DFT results

1. orthorhombic InGa3Sb4 (Amm2, #38): DFT (PBEsol) average volume per atom 30.1 Å^3/atom